Simulation summary

| Compound | Theory | Sizes of the largest moments within atomic spheres (Cu) [μB] |
|---|---|---|
| roubaultite (Cu2U3O8(CO3)2(OH)2·4H2O) | hybrid DFT (HSE06) | 0.78 |